At the DFT-PBEsol level, an isolated Rh adatom on Rh(111) with 0.25 ML of Mo substituted into the surface layer (remark: not checked against measurements; the added element's arrangement is assumed) shows an activation energy for adatom hopping along the easiest direction of 0.844 eV. According to r2SCAN+rVV10, initially bare amorphous HfO2, after adsorbing 10.0 HF per nm² (1.20 nm² cell) (remark: a rebuilt layer, which a real surface needn't reach; from a provisional projection; one patch of a glass that a learned potential made) has a mean O–Hf back-bond ICOHP on the unmodified surface (bonds that stay intact, surface O later lifted and bonded to 2 added H) of -4.13 eV and a mean ICOHP per surviving O–Hf back bond on the modified surface (lifted surface O bonded to 2 of the added H atoms) of -3.48 eV.